Q: What does ωB97M-V//ωB97X-D3(BJ) give for gaseous ZrCl(OMe) (name: chloro(methoxo)zirconium) (remark: a ground state's spin is unsure; not a one-electron transition, so may not be a spectrum's first strong band)?
A: The Zr 4d share of the orbital emptied by vertical ionization is 88 %, the share of the orbital emptied by vertical ionization that lies outside the free atoms' occupied shells is 6 % and the root-mean-square radius of the orbital emptied by vertical ionization is 1.4 Å.

Q: What does ωB97M-V//ωB97X-D3(BJ) give for gaseous ZrMe2 (name: dimethylzirconium) (remark: a ground state's spin is unsure)?
A: The Zr 4d share of the orbital emptied by vertical ionization is 92 %, the share of the orbital emptied by vertical ionization that lies outside the free atoms' occupied shells is 6 % and the root-mean-square radius of the orbital emptied by vertical ionization is 1.4 Å.

Q: What does ωB97M-V//ωB97X-D3(BJ) give for gaseous ZrEtCl (name: chloro(ethyl)zirconium) (remark: a ground state's spin is unsure)?
A: The Zr 4d share of the orbital emptied by vertical ionization is 47 %, the Zr 5s share of the orbital emptied by vertical ionization is 43 %, the share of the orbital emptied by vertical ionization that lies outside the free atoms' occupied shells is 5 % and the root-mean-square radius of the orbital emptied by vertical ionization is 1.8 Å.

Task: estimate the ωB97M-V//ωB97X-D3(BJ) result for gaseous ZrBr (name: zirconium monobromide) (remark: a ground state's spin is unsure).
Answer: Zr 4d share of the orbital emptied by vertical ionization 91 %, share of the orbital emptied by vertical ionization that lies outside the free atoms' occupied shells 6 % and root-mean-square radius of the orbital emptied by vertical ionization 1.4 Å

Task: estimate the ωB97M-V//ωB97X-D3(BJ) result for gaseous Zr(SH)2 (name: bis(sulfanyl)zirconium) (remark: a ground state's spin is unsure).
Answer: Zr 4d share of the orbital emptied by vertical ionization 47 %, Zr 5s share of the orbital emptied by vertical ionization 46 %, share of the orbital emptied by vertical ionization that lies outside the free atoms' occupied shells 4 % and root-mean-square radius of the orbital emptied by vertical ionization 1.8 Å

Q: What does ωB97M-V//ωB97X-D3(BJ) give for gaseous ZrMeCl (name: chloro(methyl)zirconium) (remark: a ground state's spin is unsure; not a one-electron transition, so may not be a spectrum's first strong band)?
A: The Zr 4d share of the orbital emptied by vertical ionization is 91 %, the share of the orbital emptied by vertical ionization that lies outside the free atoms' occupied shells is 7 % and the root-mean-square radius of the orbital emptied by vertical ionization is 1.4 Å.

Task: estimate the ωB97M-V//ωB97X-D3(BJ) result for gaseous ZrCl (name: zirconium monochloride) (remark: a ground state's spin is unsure).
Answer: Zr 4d share of the orbital emptied by vertical ionization 92 %, share of the orbital emptied by vertical ionization that lies outside the free atoms' occupied shells 6 % and root-mean-square radius of the orbital emptied by vertical ionization 1.4 Å

Q: What does ωB97M-V//ωB97X-D3(BJ) give for gaseous ZrCl2(OtBu) (name: (tert-butoxo)dichlorozirconium)?
A: The Zr 4d share of the orbital emptied by vertical ionization is 68 %, the Zr 5s share of the orbital emptied by vertical ionization is 26 %, the share of the orbital emptied by vertical ionization that lies outside the free atoms' occupied shells is 4 % and the root-mean-square radius of the orbital emptied by vertical ionization is 1.6 Å.